Computed values

DFT-LDA gives InAl2As2Bi in Pm a formation enthalpy of -0.21 eV atom⁻¹.
HSE06+D3(BJ) predicts that InPS3 in C2/m has a formation enthalpy of -0.31 eV atom⁻¹.
r2SCAN+rVV10 predicts that the vanadium nickel silicide VNi2Si2 in I4/mmm has a formation enthalpy of -0.43 eV atom⁻¹.
r2SCAN meta-GGA predicts that the Ni-Cu-Al compound NiCuAl in Amm2 has a formation enthalpy of -0.20 eV atom⁻¹.
DFT (PBEsol) predicts that the tantalum titanium nitride TaTiN in P-3m1 has a formation enthalpy of -1.21 eV atom⁻¹.
rSCAN gives the scandium gallium aluminum nitride ScGa2AlN4 in P-4m2 (remark: doubtful: it includes the strain energy of another functional's geometry) a formation enthalpy of -1.12 eV atom⁻¹.
DFT-LDA predicts that the lanthanum silver indium oxide LaAg2InO4 in P-3m1 (remark: doubtful: it includes the strain energy of another functional's geometry) has a formation enthalpy of -1.72 eV atom⁻¹.
MACE-MPA-0 (machine-learned potential) gives Ti4Ta3VMn2 in Amm2 a formation enthalpy of -0.03 eV atom⁻¹.
PBEsol+SOC gives the molybdenum titanium nitride MoTi3N4 in Pmmm (remark: doubtful: it includes the strain energy of another functional's geometry) a formation enthalpy of -1.55 eV atom⁻¹.
r2SCAN meta-GGA gives the Nb-Fe-Au compound NbFe4Au in F-43m a formation enthalpy of -0.03 eV atom⁻¹.
r2SCAN meta-GGA gives MgB2SeS3 in Cm a formation enthalpy of -0.67 eV atom⁻¹.
rSCAN gives MgBePH in P3m1 a formation enthalpy of -0.41 eV atom⁻¹.
WC predicts that Ta2Ti2CN in P3m1 has a formation enthalpy of -0.96 eV atom⁻¹.
HSE06 hybrid DFT predicts that the Ni-Zn compound Ni3Zn in P4/mmm has a formation enthalpy of -0.11 eV atom⁻¹.
r2SCAN+D3(BJ) predicts that lithium orthoniobate in I-42m (remark: doubtful: it includes the strain energy of another functional's geometry) has a formation enthalpy of -2.61 eV atom⁻¹.
PET-OMAD-S (machine-learned potential) predicts that Ti2AuAgAl2 in P-6m2 has a formation enthalpy of -0.36 eV atom⁻¹.
vdW-DF-cx gives LiFe2SiP in I4mm (remark: doubtful: it includes the strain energy of another functional's geometry) a formation enthalpy of -0.46 eV atom⁻¹.
HSE06 hybrid DFT predicts that Fe2CoPd2Ni in P4mm has a formation enthalpy of -0.25 eV atom⁻¹.
r2SCAN meta-GGA predicts that In2Al5As5Bi2 in R3m has a formation enthalpy of -0.35 eV atom⁻¹.
rVV10 predicts that the Ti-Cu-In compound TiCu3In4 in P4/mmm (remark: doubtful: it includes the strain energy of another functional's geometry) has a formation enthalpy of 0.11 eV atom⁻¹.
HSE06 hybrid DFT predicts that the Sc-Pd-Zn-Sn compound ScPdZnSn in F-43m has a formation enthalpy of -0.65 eV atom⁻¹.
DFT-LDA predicts that ZrNbCr4 in F-43m has a formation enthalpy of -0.04 eV atom⁻¹.
PET-OMAD-S (machine-learned potential) gives In3AsSb2 in P-4m2 a formation enthalpy of -0.10 eV atom⁻¹.
DFT (PBEsol) predicts that Al4NP3 in Amm2 has a formation enthalpy of -0.59 eV atom⁻¹.
HSE06 hybrid DFT gives Ca3Mg3Ge2O2 in Fmm2 a formation enthalpy of -1.34 eV atom⁻¹.
r2SCAN+SOC gives the mercury zinc sulfide HgZn3S4 in P3m1 (remark: doubtful: it includes the strain energy of another functional's geometry) a formation enthalpy of -0.78 eV atom⁻¹.
SOGGA gives hafnium lead carbide MAX phase a formation enthalpy of -0.73 eV atom⁻¹.
r2SCAN meta-GGA predicts that the lutetium niobium sulfide LuNbS4 in P2/c has a formation enthalpy of -1.51 eV atom⁻¹.
mBEEF gives the niobium titanium silicide NbTiSi in P-62m a formation enthalpy of -0.65 eV atom⁻¹.
vdW-DF-C09 gives BaFeSO in P2_1/m (remark: doubtful: it includes the strain energy of another functional's geometry) a formation enthalpy of -1.83 eV atom⁻¹.
PET-OMAD-S (machine-learned potential) predicts that the Mo-Rh-Al compound MoRh6Al in P4/mmm has a formation enthalpy of -0.42 eV atom⁻¹.
PET-OMat-S (machine-learned potential) predicts that the Ta-W compound Ta3W2 in I4/mmm has a formation enthalpy of -0.08 eV atom⁻¹.